DD-PBE0 on HSE06 geometries predicts that a complex of a Ga atom occupying an Al lattice site and a Si atom occupying an Al lattice site (GaAl–SiAl) in alpha-aluminium oxide (space group R-3c) (0 charge state, S = 1/2, symmetry close to C3) (remark: this charge is never the stable one) has a total net spin on aluminum atoms of 0.02 electrons, a total net spin on gallium atoms of 0.45 electrons, a total net spin on oxygen atoms of 0.53 electrons and a total net spin on silicon atoms of 0.00 electrons. r2SCAN on HSE06 geometries gives a complex of a Ge atom occupying an Al lattice site and a missing N atom (GeAl–VN) in wurtzite aluminium nitride (charge state +1, total spin 1/2, point group approx. Cs) a total net spin on aluminum atoms of 0.44 electrons, a total net spin on germanium atoms of 0.22 electrons and a total net spin on nitrogen atoms of 0.33 electrons.